First-principles data

Formula  Symmetry  Functional  Spin-orbit-induced spin splitting in the valence band [meV]  VB spin-splitting coefficient α [eV Å]  Conduction-band spin splitting Δc [meV]  Conduction-band spin-splitting coefficient α [eV Å]
gallium tantalum oxide (GaTaO4)  Pbcn, no. 60  r2SCAN+SOC  0.00  0.00  0.00  0.00